DFT results

rhombohedral Sr₂PAt in R3̄m, rhombohedral, At_Sr⁰, 28-atom cell, from the pure elements by PBEsol => formation energy 3.49 eV
monoclinic Ge₈S₃Se₄Te in Cm, monoclinic, V_Ge⁰ (site 2 of 8), 48-atom cell by HSE06 => theoretical widest gap near the Fermi level 0.434 eV, theoretical gap between filled and empty levels 0.000 eV
cubic lithium calcium cobalt hydride LiCaCoH₆ in F4̄3m, cubic by PBEsol => theoretical band gap 1.87 eV
CsKSiH6 in F-43m, (110) surface, 11.4 Å film by PBEsol => theoretical band gap 2.12 eV